Calculated properties

crystal & symmetry & system & method & remark & result & measured \\
\hline
cubic NaPd$_{3}$O$_{4}$ & Pm$\bar{3}$n & neutral Na$_{\mathrm{Pd}}$ defect, 32-atom cell & r2SCAN & doubtful & D(E) averaged from about 0.4 eV below to about 0.4 eV above E$_{F}$ 0.506 states/eV per atom & - \\
monoclinic TiMoWNiGe$_{8}$ & Pm & - & PBEsol & - & D(E) averaged from about 0.4 eV below to about 0.4 eV above E$_{F}$ 0.345 states/eV per atom; alloy formation enthalpy from the Pm parent compounds TiMo$_{2}$NiGe$_{8}$ and TiW$_{2}$NiGe$_{8}$ 0.422 meV/atom & - \\
NbMo2S6 & Cm & - & vdW-DF & doubtful & D(E) averaged from about 0.4 eV below to about 0.4 eV above E$_{F}$ 0.335 states/eV per atom & - \\
tetragonal Ni$_{3}$Al$_{5}$ & P4/mmm & - & PBEsol & - & D(E) averaged from about 0.4 eV below to about 0.4 eV above E$_{F}$ 0.312 states/eV per atom; isotropic shear modulus μ (Hill approximation) 54.08 GPa; Young's modulus (Voigt–Reuss–Hill average) 143.9 GPa; C11 226.2 GPa; C12 71.57 GPa; C13 131.2 GPa & - \\
Ru2CoSn & Fm-3m & Mo substituting for Ru, 1 in 16 & PBE & doubtful & D(E) averaged from about 0.4 eV below to about 0.4 eV above E$_{F}$ 1.365 states/eV per atom; spin polarization P close to the Fermi level -27.66 %; total magnetization of the cell 20.89 μB; largest atomic spin magnetic moment 1.872 μB & - \\
trigonal NbSi$_{3}$C$_{4}$ & P3m1 & Y$_{\mathrm{Nb}}$ defect, 1 in 4 & PBEsol & - & D(E) averaged from about 0.4 eV below to about 0.4 eV above E$_{F}$ 0.205 states/eV per atom & - \\
Ru & Im-3m & - & LDA & - & D(E) averaged from about 0.4 eV below to about 0.4 eV above E$_{F}$ 1.985 states/eV per atom & - \\
211 MAX phase Ti$_{2}$AlC & - & B$_{\mathrm{C}}$ defect, 1 in 8 & AM05 & - & D(E) averaged from about 0.4 eV below to about 0.4 eV above E$_{F}$ 0.412 states/eV per atom & - \\
Li2Si & R-3m & neutral Li vacancy (11-fold site), 24-atom cell & r2SCAN & - & D(E) averaged from about 0.4 eV below to about 0.4 eV above E$_{F}$ 0.172 states/eV per atom & - \\
hcp elemental iron & - & - & LDA & doubtful & D(E) averaged from about 0.4 eV below to about 0.4 eV above E$_{F}$ 1.335 states/eV per atom & - \\
metallic silver & - & - & PBE & - & D(E) averaged from about 0.4 eV below to about 0.4 eV above E$_{F}$ 0.290 states/eV per atom; isotropically averaged Drude plasma energy 8.981 eV; (ρλ)_avg over directions 8.677 10⁻¹⁶ Ω m² & plasma energy = 9.2 eV (Drude plasma energy) \\
Si4Ge3C & P-43m & neutral Ge-on-C antisite, 64-atom cell & r2SCAN & - & D(E) averaged from about 0.4 eV below to about 0.4 eV above E$_{F}$ 0.046 states/eV per atom & - \\
rocksalt hafnium(IV) carbide & - & neutral C$_{\mathrm{i}}$ defect, 32-atom cell & r2SCAN & - & D(E) averaged from about 0.4 eV below to about 0.4 eV above E$_{F}$ 0.140 states/eV per atom & - \\
trigonal Fe$_{5}$Co & P$\bar{3}$m1 & Cu$_{\mathrm{Fe}}$ defect (site 3 of 3), under -0.8% of biaxial strain in the (0001) plane ({111} on the underlying cubic axes), 20% Cu & PBE & - & D(E) averaged from about 0.4 eV below to about 0.4 eV above E$_{F}$ 1.168 states/eV per atom; spin polarization P close to the Fermi level -18.53 %; total magnetization of the cell 10.73 μB; largest atomic spin magnetic moment 2.268 μB & - \\
Ge2Ti2Te5 & P-3m1 & Al substituting for Ge, 25% Al & rev-vdW-DF2 & doubtful & D(E) averaged from about 0.4 eV below to about 0.4 eV above E$_{F}$ 0.702 states/eV per atom & - \\
orthorhombic ZrTi$_{3}$Si$_{4}$ & Cmc2$_{1}$ & Ni$_{\mathrm{Si}}$ defect (site 3 of 3), 1 in 16 & PBE & - & D(E) averaged from about 0.4 eV below to about 0.4 eV above E$_{F}$ 0.512 states/eV per atom & - \\
CsNa2 & P63/mmc & - & MS2 & - & D(E) averaged from about 0.4 eV below to about 0.4 eV above E$_{F}$ 0.594 states/eV per atom & - \\
wolfram & - & neutral V$_{\mathrm{W}}$ defect, 32-atom cell & r2SCAN & - & D(E) averaged from about 0.4 eV below to about 0.4 eV above E$_{F}$ 0.430 states/eV per atom & - \\
tetragonal Ru$_{2}$GeSi & P4/mmm & - & PBEsol & - & D(E) averaged from about 0.4 eV below to about 0.4 eV above E$_{F}$ 0.191 states/eV per atom & - \\
tetragonal LaAc & P4/mmm & - & PBEsol+SOC & - & D(E) averaged from about 0.4 eV below to about 0.4 eV above E$_{F}$ 1.714 states/eV per atom & - \\
hexagonal TaNbP$_{2}$ & P$\bar{6}$m2 & - & LDA & - & D(E) averaged from about 0.4 eV below to about 0.4 eV above E$_{F}$ 0.253 states/eV per atom & - \\
rhombohedral Au$_{6}$Cu & R$\bar{3}$m & neutral Au$_{\mathrm{Cu}}$ defect, 28-atom cell & PBE & - & D(E) averaged from about 0.4 eV below to about 0.4 eV above E$_{F}$ 0.288 states/eV per atom & - \\
TiB & Pnma & P substituting for B, 1 in 16 & r2SCAN & - & D(E) averaged from about 0.4 eV below to about 0.4 eV above E$_{F}$ 0.464 states/eV per atom & - \\
tetragonal HfZrN$_{2}$ & P4/mmm & under -0.8% of biaxial strain in the (001) plane & LDA & - & D(E) averaged from about 0.4 eV below to about 0.4 eV above E$_{F}$ 0.296 states/eV per atom & - \\
triclinic Hf$_{2}$ZrNb$_{2}$S$_{10}$ & P1 & - & r2SCAN & - & D(E) averaged from about 0.4 eV below to about 0.4 eV above E$_{F}$ 0.297 states/eV per atom & - \\
SnReS4 & P-6m2 & I substituting for S (next to 3 Re), 1 in 16 & PBE & - & D(E) averaged from about 0.4 eV below to about 0.4 eV above E$_{F}$ 0.450 states/eV per atom & - \\
cubic LiPt$_{2}$ & Fd$\bar{3}$m & - & PBE & doubtful & D(E) averaged from about 0.4 eV below to about 0.4 eV above E$_{F}$ 0.402 states/eV per atom & - \\
monoclinic Zr$_{2}$SiGe$_{3}$ & Cm & - & PBE & - & D(E) averaged from about 0.4 eV below to about 0.4 eV above E$_{F}$ 0.268 states/eV per atom & - \\
TaSe2 & - & sheet & r2SCAN & doubtful & D(E) averaged from about 0.4 eV below to about 0.4 eV above E$_{F}$ 0.627 states/eV per atom & - \\
α-titanium & P6$_{3}$/mmc & - & PBEsol & - & D(E) averaged from about 0.4 eV below to about 0.4 eV above E$_{F}$ 1.310 states/eV per atom & - \\
monoclinic Y$_{2}$AlSi$_{2}$ & C2/m & neutral Al$_{\mathrm{Y}}$ defect, 35-atom cell & PBE & - & D(E) averaged from about 0.4 eV below to about 0.4 eV above E$_{F}$ 0.433 states/eV per atom & - \\
hcp cobalt metal & P6$_{3}$/mmc & Zn$_{\mathrm{Co}}$ defect, 6.25% Zn & PBEsol & - & D(E) averaged from about 0.4 eV below to about 0.4 eV above E$_{F}$ 0.990 states/eV per atom; spin polarization P close to the Fermi level -48.84 %; total magnetization of the cell 22.92 μB; largest atomic spin magnetic moment 1.609 μB & - \\